DFT results

Ta2 Te3 [C2/m, #12] / r2SCAN+rVV10 / colour CIELAB (L*): 69 / colour CIELAB (a*): -1 / colour CIELAB (b*): 6 / colour CIELAB (C*): 6
RhO2 [P42/mnm] / r²SCAN / colour CIELAB (L*): 58 / colour CIELAB (a*): 0.00 / colour CIELAB (b*): -14 / colour CIELAB (C*): 14
Ga1 Sb1 Zr1 [Fdd2, #43] / r²SCAN / colour CIELAB (L*): 78 / colour CIELAB (a*): 1 / colour CIELAB (b*): 1 / colour CIELAB (C*): 2
In3 Ir1 Mg4 [P4/mmm, #123] / r²SCAN / colour CIELAB (L*): 89 / colour CIELAB (a*): 4 / colour CIELAB (b*): 0.00 / colour CIELAB (C*): 4
platinum [I4/mmm, #139] / r²SCAN / colour CIELAB (L*): 91 / colour CIELAB (a*): 1 / colour CIELAB (b*): 4 / colour CIELAB (C*): 4
As3 Sb1 Sc8 Te4 [R-3m, #166] / r²SCAN / colour CIELAB (L*): 64 / colour CIELAB (a*): 0.00 / colour CIELAB (b*): 0.00 / colour CIELAB (C*): 0.00
TiPdAuAl [F-43m] / r²SCAN / colour CIELAB (L*): 70 / colour CIELAB (a*): -2 / colour CIELAB (b*): -1 / colour CIELAB (C*): 2
Cu1 In2 Se4 [C2/m, #12] / r2SCAN+rVV10 / colour CIELAB (L*): 60 / colour CIELAB (a*): -1 / colour CIELAB (b*): -6 / colour CIELAB (C*): 6